Compound, Space group, Theory, Result
ThNI (001), "P4/nmm, no. 129", "HSE06, with the vacuum from r²SCAN+rVV10", ionisation energy by HSE06 6.54 eV; electron affinity by HSE06 2.77 eV
"GaN: GaN with 1 C, 1 Mg and 1 H added, and 2 Ga removed, in charge state +1, structure 0a5aba", -, PBEsol, energy from the start -1.78 eV